Computed values

| formula | case | method | remark | leading-edge position of the O K-edge XAS at σ$_{abs}$ = 0.25 Mb [eV] | intensity-weighted mean energy of the O K-edge absorption (528–548 eV) [eV] | O K-edge XAS peak position (1st of 3 peaks) [eV] | photon energy of O K-edge absorption peak 2 of 3 [eV] | oxygen K-edge NEXAFS peak position (3rd peak out of 3) [eV] |
|---|---|---|---|---|---|---|---|---|
| low-density non-crystalline InGaZnO$_{4}$ (mass density 5.24 g/cm³) | O atom (neighbours Zn at 1.92 Å (which has 4 O), In at 2.07 Å (4 O), In at 2.12 Å (4 O); 1.87 Å from the defect) at an O vacancy (charge +2; the missing O was bonded to 1 In, 1 Ga and 1 Zn; nearest metals Zn at 1.8 Å, In at 2.3 Å, Ga at 2.5 Å, Ga at 3.5 Å and In at 4.0 Å), 1 eV broadening, energies calibrated against the measured ZnO peak | r²SCAN with a full core hole | such values missed their lab check; a learned potential made the glass; includes a lasting rearrangement of the glass | 531.58 | 538.30 | 532.9 | 535.8 | 545.9 |
| amorphous Ga-Zn-O with Ga:Zn = 1:5 | O atom (neighbours Ga at 1.84 Å (which has 4 O), Ga at 1.88 Å (4 O), Ga at 1.97 Å (3 O); 3.52 Å from the defect) at an O vacancy (charge 0; the missing O was bonded to 1 Ga and 3 Zn; nearest metals Ga at 1.6 Å, Zn at 1.7 Å, Zn at 2.6 Å, Zn at 2.8 Å and Ga at 3.2 Å), 1 eV broadening, energies calibrated against the measured ZnO peak | r²SCAN with half a core hole | such values missed their lab check; a learned potential made the glass | 532.60 | 539.20 | 534.6 | 536.9 | 540.3 |